First-principles data

crystal & space group & system & method & result \\
\hline
LuPd$_2$Si (lutetium palladium silicide) & Pnma & - & SevenNet-l3i5 (machine-learned potential) & average volume per atom 17.2 Å³/atom \\
NbVC (niobium vanadium carbide) & C2/m & neutral C-site vacancy ($\mathrm{v_{C}}$) (next to 4 Nb and 2 V), 36-atom cell & r²SCAN+SOC & mean density of states in a window of roughly ±0.4 eV centred on E$_F$ 0.611 states/eV per atom \\
Ag-Cu compound Ag$_3$Cu$_7$ & P4/mmm & - & PBEsol & average volume per atom 12.9 Å³/atom \\
Hf-Zr-Ru compound Hf$_5$ZrRu$_6$ & Cmmm & - & PET-OMat-S (machine-learned potential) & average volume per atom 17.1 Å³/atom \\